Simulation summary

PBEsol+D3(BJ) gives SrCa2Zn2 in Cmmm an electronic DOS in a window of about ±0.2 eV centered on the Fermi energy of 0.844 states/eV per atom.
DFT (PBEsol) gives the (001) face of Ba4PdAu in C2/c (6.4-Å-thick slab) an electronic DOS in a window of about ±0.2 eV centered on the Fermi energy of 1.003 states/eV per atom.
DFT (LDA) gives a film, in (0001) orientation, of Pt2Cu (~13 Å thick, outermost Pt replaced by Ni) (remark: doubtful) an electronic DOS in a window of about ±0.2 eV centered on the Fermi energy of 1.588 states/eV per atom.
HSE12s predicts that VMoN2 in P-6m2 has an electronic DOS in a window of about ±0.2 eV centered on the Fermi energy of 0.418 states/eV per atom and a mean Fermi speed of 4.968 10⁵ m/s.
rMS-RPBEl predicts that the (11-20) surface of SrMgAu2Zn2 in P-3m1 (4.5 Å film) has an electronic DOS in a window of about ±0.2 eV centered on the Fermi energy of 0.516 states/eV per atom.
DFT (r2SCAN) predicts that the (110) surface of NpTe in Fm-3m (8.6 Å film) has an electronic DOS in a window of about ±0.2 eV centered on the Fermi energy of 0.720 states/eV per atom, a degree of spin polarisation around EF of 49.70 % and a largest atomic spin magnetic moment of 4.363 μ_B.
MS1 predicts that the (11-20) face of HfZrCTe in P-3m1 (8.7-Å-thick slab) has an electronic DOS in a window of about ±0.2 eV centered on the Fermi energy of 0.561 states/eV per atom.
optPBE-vdW predicts that Ti4TaMn in C2/m has an electronic DOS in a window of about ±0.2 eV centered on the Fermi energy of 0.975 states/eV per atom.
DFT (PBEsol) gives the (100) face of IrPdZnSn in I-4m2 (10.3-Å-thick slab) an electronic DOS in a window of about ±0.2 eV centered on the Fermi energy of 0.425 states/eV per atom.
hybrid DFT (HSE06) gives the (001) face of IrBiO4 in P2_1/c (11.0-Å-thick slab) an electronic DOS in a window of about ±0.2 eV centered on the Fermi energy of 0.314 states/eV per atom.
hybrid DFT (HSE06) gives the (010) face of Ta5Rh in Cmmm (20.3-Å-thick slab) an electronic DOS in a window of about ±0.2 eV centered on the Fermi energy of 0.637 states/eV per atom.
DFT (PBEsol) gives a film, in (11-20) orientation, of PdSe2 (~8 Å thick, outermost Pd replaced by Mo) an electronic DOS in a window of about ±0.2 eV centered on the Fermi energy of 0.699 states/eV per atom.